Calculated properties

compound & case & functional & remark & ¹⁷O quadrupolar coupling constant C_Q [MHz] \\
\hline
amorphous InGaZnO4 of low density (5.53 g/cm³) & O atom (bonded to 2 In and 1 Ga; 2.87 Å from the defect) at interstitial H (charge -1; as a hydroxyl; nearest metals Ga at 2.6 Å, Ga at 2.7 Å, Zn at 2.8 Å, In at 2.9 Å and In at 3.0 Å) & LAK on r²SCAN geometries & such values missed their lab check; a learned potential made the glass; metals trap two of the electrons, and in HSE06 such forms are almost never as stable as charge +1; includes a lasting rearrangement of the glass & 4.56 \\